DFT results

InGaZnO₄ (space group P2/m, no. 10), N_O-v_Zn associate, Ga and Zn ordered in rows, charge -2, spin 1/2, on the O site with 2 Ga and 2 Zn at a mean 2.03 Å, about Cs symmetry, nucleus: In with 6 O at 2.14 to 2.23 Å, 3.1 Å from the atom with the most spin; DFT-HSE06; indium-115 quadrupole coupling constant eQV_zz/h: 155 MHz; asymmetry parameter of the electric-field-gradient (EFG) tensor: 0.79; Voronoi spin population of the atom: 0.000 electrons; site-projected net spin of s character (PAW sphere): -0.002 electrons; local p-channel spin population (PAW-sphere projection): -0.002 electrons
bixbyite In₂O₃, Fe_In defect, charge +1, spin 2, on the In site with 6 O at a mean 2.19 Å, about C2 symmetry, nucleus: In with 6 O at 2.12 to 2.29 Å, 3.33 Å from the atom with the most spin, mean of 2 alike; PBEsol on HSE06 geometries (remark: the sign means little, as η is near 1); indium-115 quadrupole coupling constant eQV_zz/h: 115 MHz